Simulation summary

Compound & System & Theory & Remark & Reaction energy (from the separated reactants to the adsorbed products) [eV] & Reaction energy (from the separated reactants to the separated products) [eV] \\
\hline
a-Al2O3 (7.2 OH/nm²) & reaction O-[C4H12NSi]* + MoCp2H2 → O-MoH(C5H5)2* + [C4H12NSi]H (MoCp2H2 = bis(cyclopentadienyl)dihydridomolybdenum) at a full inhibitor layer of bis(dimethylamino)dimethylsilane (bound by SiMe2(NMe2)2 + H* → SiC4H12N* + C2H7N; 1.8 per nm²), less one molecule per cell,, 1.11 nm² cell & ωB97M-V//r2SCAN+rVV10 & not checked against measurements; one patch of a glass that a learned potential made; the slab has a lower form & 1.47 & 1.98 \\